Calculations on PbSb2Te4 in #166 (under biaxial strain of +4.5% in the (0001) plane) with LDA yield an E_strain of 26.91 meV atom⁻¹ and an average in-plane stress (tensile positive) of 2.914 GPa.
Calculations on Ni2LaP2 in #139 (-2% strain applied along the [110] axis) with PET-MAD-S 1.6 (machine-learned potential) (remark: doubtful: it relaxed to a cell whose proportions differ from the given one's by over 8%) yield an E_strain of 2.942 meV atom⁻¹ and a longitudinal stress in uniaxial tension (+) or compression (−) of -2.903 GPa.
Calculations on NbVO4 in #113 (under biaxial strain of -1.6% in the (110) plane) with CHGNet 0.3.0 (machine-learned potential) yield an E_strain of 7.151 meV atom⁻¹ and an average in-plane stress (tensile positive) of -6.734 GPa.
With PET-OMat-S (machine-learned potential), we obtain for ZnCu6 in #166 ((0001) plane strained biaxially by +3%, remaining dimensions unchanged) an E_strain of 18.44 meV atom⁻¹ and an average in-plane stress (tensile positive) of 7.479 GPa.